{"formula": "LaZnHfAs3", "sg": "P2_1/m", "case": "-1.2% uniaxial strain along [001]", "xc": "r2SCAN meta-GGA", "mean density of states in a window of roughly ±0.4 eV centred on E_F [states/eV per atom]": 0.114, "strain energy [meV/atom]": 1.076, "uniaxial stress σ (positive in tension) [GPa]": -1.250}
{"formula": "USb2", "sg": "P4/nmm", "xc": "AM05", "total magnetic moment per atom [μB/atom]": 0.00}
{"formula": "Re7Fe", "sg": "Fm-3m", "xc": "r2SCAN meta-GGA", "remark": "doubtful", "longitudinal sound speed in the polycrystalline material [km/s]": 5.356, "transverse wave speed c_T in a polycrystalline solid [km/s]": 2.889, "Debye temperature Θ_D from the average sound velocity [K]": 395.3}
{"formula": "Cu5AgP", "sg": "P4/mmm", "case": "+6.75% shear strain between [110] and [001]", "xc": "MS2", "mean density of states in a window of roughly ±0.2 eV centred on E_F [states/eV per atom]": 0.346, "strain energy [meV/atom]": 8.105, "σ_shear [GPa]": 3.114}